DFT results

B1 LaSe / r2SCAN / enthalpy of formation: -2.3 eV atom⁻¹ [experiment: formation enthalpy -2.0651 eV/atom (298 K)]
tetragonal Au2Mg [I4/mmm] / r2SCAN+rVV10 / enthalpy of formation: -0.4 eV atom⁻¹
tetragonal ZnCdTe2 [I-42d] / r2SCAN / enthalpy of formation: -0.6 eV atom⁻¹
Sn2Te3 [R-3] / rev-vdW-DF2 / enthalpy of formation: -0.1 eV atom⁻¹
tetragonal Ti3ZrSr4O12 [I4mm] / r2SCAN / enthalpy of formation: -3.5 eV atom⁻¹
tetragonal Sc4SbTe3 [I4/mmm] / r2SCAN+D4 / enthalpy of formation: -1.3 eV atom⁻¹
orthorhombic NaSi2N3 [Cmc2_1] / HSE06 / enthalpy of formation: -1.1 eV atom⁻¹
TiSe3 [P21/m] / rev-vdW-DF2 / enthalpy of formation: -0.9 eV atom⁻¹
tetragonal Pt4Fe [I4/m] / r2SCAN / enthalpy of formation: -0.2 eV atom⁻¹
Na2SO3 [P-3] / r2SCAN / enthalpy of formation: -1.8 eV atom⁻¹ [experiment: formation enthalpy -1100.8 kJ/mol (298 K)]
orthorhombic GaTi3O [Cmcm] / r2SCAN+rVV10 / enthalpy of formation: -1.5 eV atom⁻¹
Ni3Sn-type CdMg3 / r2SCAN / enthalpy of formation: -0.1 eV atom⁻¹ [experiment: formation enthalpy -22.6 kJ/mol for CdMg3 (298 K)]
V25O32 [P1] / r2SCAN+U / enthalpy of formation: -2.4 eV atom⁻¹
monoclinic Ga2Te5 [C2/m] / rev-vdW-DF2 / enthalpy of formation: -0.2 eV atom⁻¹
triclinic Ge4Se3S [P-1] / r2SCAN+D4 / enthalpy of formation: -0.2 eV atom⁻¹
tetragonal PrSbTe [P4/nmm] / PBEsol / enthalpy of formation: -1.2 eV atom⁻¹